Calculated properties

monoclinic tungsten trioxide-structured WO3 (001)–Au (111) interface by r2SCAN+rVV10 (remark: this method failed a lab check: a work of adhesion's change between two substrates) => interfacial work of separation 0.42 J/m2, interfacial work of adhesion (bounded above by 2γ of the metal) 0.42 J/m2, contact angle 131 °
Ba5Sb4 (100) on top of PbS (100) by r2SCAN+rVV10 => interfacial work of separation 0.69 J/m2, shortest film–substrate distance 2.93 Å, interface dipole potential step ΔV 0.25 eV
Pm-3m Cu3Au(110) on P-4m2 InGaSb2(100) [zincblende (110)] by r2SCAN+rVV10 (remark: this method failed a lab check: work of separation) => interfacial work of separation 1.80 J/m2
NbC (100) on top of ZrSi2 (010) by r2SCAN+rVV10 => interfacial work of separation 2.56 J/m2, shortest film–substrate distance 2.30 Å
monoclinic tungsten trioxide-structured WO3 (001)–Al (001) interface by r2SCAN+rVV10 (remark: this method failed its lab check) => interfacial work of separation 1.45 J/m2, interfacial work of adhesion (bounded above by 2γ of the metal) 1.45 J/m2, contact angle 78 °
rhombohedral BaTiO3 (11-20) on top of Ba2SnO4 (001) by r2SCAN+rVV10 => interfacial work of separation 0.54 J/m2, shortest film–substrate distance 2.67 Å, interface dipole potential step ΔV 1.02 eV
Im-3m W(110) on Pnma GdAlO3(100) by r2SCAN+rVV10 (remark: this method failed a lab check: work of separation) => interfacial work of separation 1.88 J/m2
ZnCl2 (010) on top of Sc2O2S (0001) by r2SCAN+rVV10 => interfacial work of separation 0.48 J/m2, shortest film–substrate distance 1.98 Å, interface dipole potential step ΔV 1.71 eV